crystal  system  theory  remark  ΔE(free molecule + empty glass → pre-reaction complex) [eV]
porous organosilicate glass (SiCOH) with two methyl groups to three Si (modelled as Si27C18O45H54)  reaction Si-CH3 + H2S → Si-SH + CH4 of one molecule with one Si-CH3 bond, at one 1.84 Å bond picked as typical, with the attacked Si bonded to O at 1.62, O at 1.62, O at 1.64 and C at 1.84 Å, and the leaving C to H at 1.09, H at 1.09, H at 1.10 and Si at 1.84 Å at angles of 111°, 111° and 111° to the bond  r2SCAN on r2SCAN+rVV10 geometries  not checked against measurements; the glass is a bond-switching model  -0.15